First-principles data

crystal  space group  method  remark  result
Cu3BiTe4  P-43m  HSE06  doubtful: it includes the strain energy of another functional's geometry  formation energy -0.14 eV per atom
NiCo5Ge3  P6_3/mcm  PBEsol+SOC  -  net spin moment 0.20 μB per atom